Calculated properties

Compound	Symmetry	Case	Theory	Remark	Computed E_g [eV]
AsAuTe(010) slab	Cm	8.0 Å film	PBEsol	-	0.00
GeS3SnTe	P1	-	PBEsol	-	1.24
AgAlCo(110) slab	I4mm	8.2 Å film	LDA	-	0.00
ordered SnS0.5Se1.5	Cm	-	LDA	-	0.66
Mo2Ti3Zn(101) slab	P4/mmm	12.0 Å film	PBEsol	-	0.00
I2NbSe2	C2/m	ultrathin sheet, 1 layer	LDA	-	1.11
AgIn2PSe2	I-4m2	-	PBEsol	-	0.00
Ba3Lu2O6	I4/mmm	(101) surface, 12.6 Å film	HISS+SOC	-	4.44
AuTi	-	(100) thin film, about 14 Å thick, with Ag for the outermost Au	HSE06	-	0.00
Cu7Pt5(010) slab	C2/m	8.1 Å film	HSE06	-	0.00
ZrFe4Si2	P42/mnm	-	HSE06	-	0.00
Pt2S6Zr	C2/m	ultrathin sheet, 2 layers	rVV10	doubtful: the cells may differ in a second way, such as a distortion that only some of them made, so their differences needn't come from the stated change	0.92
AgAl3CoNi	I4/mmm	-	HISS	-	0.00
Cu2SiSeTe2	Cmc21	-	LDA	-	0.33
C2CoLa	Amm2	-	LDA	-	0.00
Cr3W(110) slab	Fm-3m	10.3 Å film	PBEsol	-	0.00
In2La2Pd(010) slab	C2/m	4.0 Å film	r²SCAN+SOC	-	0.00
RhPd5	Cmmm	(010) surface, 5.8 Å film	r²SCAN+D3(BJ)-ATM	-	0.00
Mo2TaW(010) slab	Imm2	9.0 Å film	HISS	-	0.00
Al5Cu2	-	(101) thin film, about 8 Å thick, with Ni for the outermost Cu	PBEsol	-	0.00
Al2Ga4SeS5	Cm	-	PBEsol+D3(BJ)	-	1.54
Au3In2Pt(100) slab	C2/m	6.3 Å film	HSE06	-	0.00
Al2Cs2P2S	C2/m	-	r²SCAN+SOC	-	2.19
CaCoGa4Ni2(11-20) slab	R-3m	8.0 Å film	HSE12s	-	0.00
Al2SrTe4(100) slab	I422	4.1 Å film	PBEsol	-	2.19
IrNiO4	-	(010) thin film, about 12 Å thick ({110} on the underlying tetragonal axes), with N for the outermost O	r2SCAN	-	0.00
AlAu2Zr(110) slab	Fm-3m	9.3 Å film	HSE06	-	0.00
Li2SSe2Si	Cmc21	-	WC	-	2.22
Br2I4Mg2Mn	C2/m	-	evGW0@r²SCAN	-	5.11
GaS2SbTe	Cc	-	r2SCAN	-	1.25
Zr3Rh2NiGa3	P-62m	-	PBEsol	-	0.00
CaNbRh2	-	(110) film, about 9 Å thick (on the ordered crystal's own axes), with Sr for the outermost Ca	PBEsol	-	0.00